r2SCAN+U predicts that LiNi4O5 (C2/m, #12) has a largest atomic moment of 1.62 μB, a magnetisation of 0.00 T, a size of the spin polarisation at Fermi level of 0.0 % and a lead of parallel spins over the best other order of -13 meV per magnetic atom.

r2SCAN+U predicts that CrWO3 (R32, #155) has a largest atomic moment of 2.46 μB, a magnetisation of 0.00 T and a lead of parallel spins over the best other order of -213.6 meV per magnetic atom.